First-principles data

| compound | symmetry | theory | ionization potential (IP) [eV] |
|---|---|---|---|
| BaZnB2O5(001) surface | C2, no. 5 | r2SCAN | 4.3 |